compound & symmetry & theory & remark & energy relative to the Fm-3m order [meV/atom] \\
\hline
MgNi$_{2}$Ga & P4$_{2}$/mmc & HSE & doubtful: it includes the strain energy of another functional's geometry & 11.56 \\